Relaxed structures from a DFT study of B on N's site next to Be on B's site in BN (P63/mmc); at the measured lattice

They can include metastable forms, forms that only their symmetry keeps from distorting, and reference structures, such as a clean host or a free molecule. Many lattices were held, and may come from another functional. Learned potentials proposed many of the starting structures, and made any amorphous part.

A supercell with the defect (84 B, 1 Be and 83 N atoms, net moment 1 μB), relaxed in HSE06:
168
Lattice="-8.764 6.5056 -6.661 -8.764 6.5056 6.661 8.764 6.5056 -6.661" pbc="T T T"
B -1.41 12.258 -11.566
N -1.281 13.717 -11.633
B 0.003 11.585 -11.3
B -1.252 9.394 -8.353
B 1.252 9.394 -8.354
B -6.259 9.395 -8.326
B -3.755 9.394 -8.343
B 3.755 9.394 -8.343
N -5.008 10.117 -8.337
N -2.504 10.117 -8.342
N 0 10.117 -8.345
N 2.504 10.117 -8.342
B -5.007 11.562 -8.336
B -2.503 11.562 -8.322
B 0 11.564 -8.325
N -6.26 12.286 -8.338
N -3.756 12.285 -8.328
N -1.254 12.286 -8.295
B -6.256 13.73 -8.323
B -3.754 13.73 -8.326
B -1.252 13.73 -8.307
N -5.008 14.454 -8.327
N -2.504 14.454 -8.32
B -5.004 15.898 -8.32
N -6.26 16.623 -8.278
Be -8.761 16.434 -6.017
N -10.101 15.909 -5.331
N -7.42 15.908 -5.334
B -6.194 16.604 -5.151
N -6.139 5.048 -5.089
N 6.146 5.048 -5.086
B -4.928 5.787 -5.05
B 4.935 5.787 -5.05
N -8.761 13.76 -5.102
B -10.036 14.485 -5.123
B -7.485 14.485 -5.123
N -3.698 5.055 -5.028
N -1.233 5.055 -4.987
N 1.239 5.055 -4.987
N 3.705 5.055 -5.029
B -2.469 5.785 -5.003
B 0.003 5.783 -4.986
B 2.475 5.785 -5.004
N -7.477 7.211 -4.972
N -4.975 7.234 -5.014
N -2.485 7.231 -4.995
N 0.003 7.23 -4.983
N 2.491 7.232 -4.997
N 4.982 7.234 -5.015
B -8.761 7.913 -4.966
B -6.236 7.952 -5.003
B -3.734 7.957 -4.998
B -1.242 7.954 -4.983
B 1.249 7.954 -4.984
B 3.741 7.958 -4.999
B 6.242 7.952 -5.004
N -8.761 9.373 -4.988
N -6.251 9.398 -4.998
N -3.744 9.401 -4.984
N -1.245 9.398 -4.968
N 1.251 9.398 -4.969
N 3.751 9.401 -4.986
B -10.01 10.114 -4.994
B -7.511 10.114 -4.994
B -4.999 10.12 -4.988
B -2.495 10.12 -4.972
B 0.003 10.119 -4.969
B 2.502 10.12 -4.973
N -10.009 11.566 -5.003
N -7.512 11.566 -5.003
N -5.001 11.564 -4.978
N -2.495 11.561 -4.963
N 0.003 11.561 -4.953
B -8.761 12.309 -5.029
B -6.255 12.288 -4.989
B -3.747 12.281 -4.971
B -1.246 12.283 -4.96
N -6.244 13.731 -5.002
N -3.737 13.722 -4.975
N -1.243 13.725 -4.96
B -4.985 14.445 -5.003
B -2.49 14.447 -4.971
N -4.953 15.887 -5.028
B -7.348 5.752 -4.906
B -2.504 2.889 -1.665
B 0 2.891 -1.652
N -3.755 3.611 -1.675
N -1.252 3.612 -1.663
N 1.252 3.612 -1.663
B -6.26 5.056 -1.662
B -3.757 5.057 -1.675
B -1.253 5.058 -1.669
B 1.253 5.058 -1.67
N -5.008 5.78 -1.667
N -2.504 5.781 -1.676
N 0 5.782 -1.667
B -5.01 7.224 -1.664
B -2.508 7.224 -1.66
N -8.764 7.947 -1.65
N -6.26 7.948 -1.658
N -3.756 7.948 -1.664
B -11.267 9.393 -1.67
B -8.764 9.393 -1.666
B -6.261 9.393 -1.669
B -3.76 9.392 -1.657
N -12.52 10.117 -1.675
N -10.016 10.116 -1.673
N -7.512 10.116 -1.673
N -5.007 10.116 -1.673
B -12.519 11.563 -1.674
B -10.016 11.562 -1.685
B -7.512 11.562 -1.685
B -5.009 11.563 -1.672
N -13.773 12.285 -1.656
N -11.268 12.285 -1.686
N -8.764 12.285 -1.691
N -6.259 12.285 -1.685
N -3.754 12.285 -1.655
B -13.771 13.732 -1.663
B -11.267 13.732 -1.691
B -8.764 13.732 -1.699
B -6.26 13.732 -1.691
B -3.756 13.732 -1.662
N -15.025 14.454 -1.653
N -12.521 14.454 -1.681
N -10.016 14.454 -1.698
N -7.512 14.454 -1.698
N -5.007 14.453 -1.681
N -2.503 14.454 -1.653
N -7.51 5.78 -1.635
B -7.512 7.224 -1.646
B 0 7.223 -1.633
N -1.252 7.951 -1.623
N 1.252 7.951 -1.624
N -2.503 10.117 -1.615
B -15.021 11.565 -1.607
B -2.507 11.565 -1.605
N -1.25 12.284 -1.57
B -1.252 13.735 -1.618
B -1.275 9.383 -1.508
B 1.275 9.383 -1.51
B 0 11.585 -1.472
N 0 10.112 -1.262
B -2.563 10.099 1.512
N -3.804 9.381 1.633
N -2.507 2.892 1.662
B -3.758 3.615 1.672
N -6.262 5.056 1.697
N -3.756 5.058 1.681
B -7.511 5.777 1.7
B -5.01 5.776 1.689
B -2.502 5.783 1.671
N -7.514 7.219 1.7
N -5.02 7.217 1.686
N -2.513 7.226 1.659
B -8.761 7.943 1.696
B -6.268 7.942 1.689
B -3.772 7.94 1.658
N -11.241 9.386 1.683
N -8.761 9.388 1.688
N -6.28 9.386 1.682
B -12.481 10.112 1.655
B -10.001 10.114 1.681
B -7.52 10.114 1.681
B -5.041 10.112 1.655
B -7.512 7.23 5.042
N -8.764 7.949 5.034
N -7.514 5.779 5.09
